compound & symmetry & system & functional & remark & result & experiment \\
\hline
BaCaTi$_2$O$_6$ & Pmm2, no. 25 & substitutional lead on the calcium site, 1/4 substitution & rev-vdW-DF2 & doubtful: it includes the strain energy of another functional's geometry & substitution energy E$_{sub}$ 4.21 eV & - \\
CoPd & Pmmn, no. 59 & (100) face, 5.3 Å thick film & MEAM (force field) & - & surface energy per unit area 2.02 J/m² & - \\
W$_2$MoSi$_6$ & C2/m, no. 12 & - & PET-MAD-S 1.6 (machine-learned potential) & - & atomic volume 13.3 Å³ per atom & - \\
Pt2Li3AgH4 & C2 & - & SCAN & doubtful: it includes the strain energy of another functional's geometry & formation energy referenced to the Immm phases of PtAg$_2$H$_2$ and PtLi$_2$H$_2$ 19.44 meV per atom & - \\
Sc$_2$GaAlN$_4$ & P3m1, no. 156 & - & GGA-PBEsol & - & a 3.319 Å; c 10.50 Å; density 4.022 g/cm3; mean nearest-neighbor separation 1.975 Å; average distance between Ga and its 4 nearest neighbours 1.991 Å & - \\
GeSiO$_4$ & Cmmm, no. 65 & substitutional silver on the silicon site, -1.5% (001) epitaxial strain ({001} in tetragonal indexing), dopant fraction 1/8 & GGA-PBEsol & - & a 5.971 Å; lattice parameter b 6.037 Å; c 2.861 Å; average nearest-neighbor distance at the 6-coordinate dopant site 1.989 Å; atomic volume change ΔΩ/Ω$_0$ 1.901 % & - \\
Sb$_2$SeTe$_2$ & - & two-dimensional structure & PW91 & - & computed largest energy gap near the Fermi level 0.765 eV; computed energy of the lowest unoccupied state relative to the highest occupied state 0.765 eV & - \\
MgZn$_3$O$_4$ & Pm-3m, no. 221 & - & GGA-PBE & - & total (electronic + ionic) dielectric constant 23.0 & - \\
MnFe$_2$Ni$_3$ & Pmmm, no. 47 & - & GGA-PBEsol & - & atomic volume 10.8 Å³ per atom & - \\
HfTiSn$_2$O$_8$ & P3m1, no. 156 & - & MACE-MPA-0 (machine-learned potential) & - & formation energy from the elements -2.38 eV/atom & - \\
Zn & - & (10-10) film, about 12 Å thick, with Ag for the outermost Zn & GGA-PBEsol & - & work function φ 4.83 eV & - \\
zinc-blende cadmium(II) telluride & F-43m, no. 216 & - & GGA-PBEsol & - & computed lowest direct bandgap 0.675 eV & band gap = 1.5 eV (bulk) \\
TaWS2Se2 & P3m1 & As substituting for S (next to 3 W), under -2.4% of biaxial strain in the (0001) plane, 12.5% As & PBE+D3(BJ) & - & a 3.211 Å; c 12.35 Å; average nearest-neighbor distance at the 3-coordinate dopant site 2.539 Å; atomic volume change ΔΩ/Ω$_0$ -0.692 % & - \\
FeB-type titanium monosilicide & Pnma, no. 62 & (001) face, 7.5 Å thick film & MACE-MPA-0 (machine-learned potential) & - & surface energy per unit area 2.34 J/m² & - \\
Li$_2$PdGa & F-43m, no. 216 & - & LDA & doubtful: it includes the strain energy of another functional's geometry & formation energy from the elements -0.57 eV/atom & - \\
EuPtAl$_3$ & Fmm2, no. 42 & - & GGA-PBEsol & - & a 6.030 Å; lattice parameter b 6.036 Å; c 10.77 Å; density 7.249 g/cm3; mean nearest-neighbor separation 2.605 Å; average distance between Al and its 4 nearest neighbours 2.613 Å & - \\
MoRu$_2$Al & Fm-3m, no. 225 & (110) face, 8.6 Å thick film & GGA-PBE & - & density of states within about 0.2 eV of the Fermi energy 0.674 states/eV per atom & - \\
B2 RuZr & Pm-3m & (110) surface, 6.9 Å film & GGA-PBE & doubtful: it includes the strain energy of another functional's geometry & surface energy per unit area 2.11 J/m² & - \\
K$_3$Na$_2$Cl$_5$ & Immm, no. 71 & (100) face, 6.2 Å thick film & GGA-PBEsol & - & surface energy per unit area 0.31 J/m² & - \\
bismuth tellurium chloride (BiTeCl) & P6$_3$mc, no. 186 & neutral bismuth self-interstitial, 24-atom supercell, -1% in-plane biaxial strain, (0001)-oriented in the ordered crystal's frame & HSE06 & - & computed energy of the lowest unoccupied state relative to the highest occupied state 0.361 eV; cell spin magnetic moment 0.999 μB; highest spin magnetic moment among all atomic sites 0.394 μB & - \\
HfGeSi$_4$N$_8$ & R3m, no. 160 & - & GFN1-xTB (tight binding) & - & polycrystalline transverse sound velocity 4.902 km s⁻¹; θ$_D$ from elastic constants 758.1 K & - \\
Ni$_2$CuSn & Ama2, no. 40 & (100) face, 8.5 Å thick film & GGA-PBEsol & - & density of states within about 0.2 eV of the Fermi energy 0.661 states/eV per atom & - \\
rutile vanadium(IV) oxide & - & (100) face, 11.3 Å thick film & GGA-PBE & doubtful: it includes the strain energy of another functional's geometry & surface energy per unit area 0.42 J/m² & - \\
Ga$_4$AlN$_5$ & I-4, no. 82 & (100) face, 7.1 Å thick film & GGA-PBE & - & E$_{vac}$ − E$_{VBM}$ 5.55 eV & - \\
TiVSi$_4$ & Amm2, no. 38 & (010) face, 3.5 Å thick film & GGA-PBEsol & doubtful: it includes the strain energy of another functional's geometry & surface energy per unit area 2.38 J/m² & - \\
beta-lithium orthophosphate & Pmn2$_1$, no. 31 & neutral missing lithium atom (site 1 of 2), supercell size: 32 atoms & GGA-PBE & - & cell spin magnetic moment 1 μB; highest spin magnetic moment among all atomic sites 0.119 μB & - \\
Fe$_5$CoRhPd$_3$ & P4mm, no. 99 & - & r2SCAN+rVV10 & doubtful: it includes the strain energy of another functional's geometry & formation energy referenced to the P4/mmm phases of Fe$_5$Co$_2$Pd$_3$ and Fe$_5$Rh$_2$Pd$_3$ -1.907 meV per atom & - \\
molybdic anhydride-II & - & two-dimensional structure, layer count 1 & HSEsol & - & E$_{vac}$ − E$_{VBM}$ 9.62 eV & MoO3 (Pnma): ionisation energy = 9.5 eV \\
Si4Ge3C & P-43m & - & PET-MAD-S 1.6 (machine-learned potential) & - & atomic volume 18.0 Å³ per atom & - \\
MoWS$_3$Se & P3m1, no. 156 & neutral missing molybdenum atom (next to 3 S and 3 Se), supercell size: 36 atoms & PBE+D3(BJ) & - & mean outward relaxation of the nearest neighbours around the defect -0.030 Å; maximum change in position of a host atom 0.141 Å & - \\
Li$_4$AlTaO$_6$ & Amm2, no. 38 & (010) face, 10.3 Å thick film & PBE0@PBE & - & computed E$_g$ 5.95 eV & - \\
wulfenite (lead molybdenum oxide) & - & (001) face, 6.2 Å thick film & GGA-PBE & - & surface energy per unit area 0.18 J/m² & - \\